Computed values

formula, case, functional, remark, result
tetragonal polymorph of HfO2 (P42/nmc) with 25% of its cations replaced by Zr so that one cation plane normal to the polar phase's a axis is filled before the adjacent one is started, "supercell of Hf24Zr8O64, σij = 0 for all components", r²SCAN, -, "short lattice constant of the pseudocubic cell 5.066 Å; middle pseudocubic lattice parameter 5.066 Å; max(apc, bpc, cpc) 5.207 Å"
Si-O hydrolysis step in acidic wet etching of SiO2 (modeled by the Si(OH)2F-OSiH3 cluster) with aqueous H3O⁺, "plus 4 explicit H2O, etchant conc. 1 M, proceeding associatively", ωB97M-V/SMD//B3LYP-D4, "this method missed its lab check; probably too high, as the hydronium must stay beside the bond", "Gibbs free energy of the reactant complex relative to the separated reactants at 25 °C 20.2 kJ/mol; Gibbs free energy of the first transition state (Si-O bond formation) relative to the separated reactants at 25 °C 52.4 kJ/mol; Gibbs free energy of the first intermediate (adduct) relative to the separated reactants at 25 °C 44.2 kJ/mol; ΔG of the second intermediate vs. separated reactants (adduct, 25 °C) 68.3 kJ/mol; Gibbs free energy change at 25 °C from the isolated reactants to the third transition state (transfer of hydrogen) 71.2 kJ/mol; Gibbs free energy change for forming the third intermediate (adduct) from the isolated reactants at 25 °C 63.4 kJ/mol"
elemental silicon (Si), "point defect Co_{Si}, q = -1, defect density 1×10²⁰ cm⁻³, without phonon-carrier scattering", r²SCAN + T-matrix and Boltzmann transport, "this method missed its lab check on dopants that give free carriers; rough, as its electronic state depends on the k-points; its structure depends on the supercell's size", loss of lattice thermal conductivity (LTC) at 300 K 66 %; increase in inverse thermal conductivity at 300 K 12 m K/kW
clean α-Al2O3(0001), "C atom (bonded to 3 H and C, and to Al of the surface) of intact adsorbed GaEt3, adsorption density 0.73 nm⁻²", HSE06 ΔSCF on r²SCAN+rVV10 geometries, "its lab check passed, but had no case like this; at best metastable, as a reacted form is lower", carbon 1s ionisation energy referred to the adsorbate-free surface's vacuum level after calibration against a single measured line 290.79 eV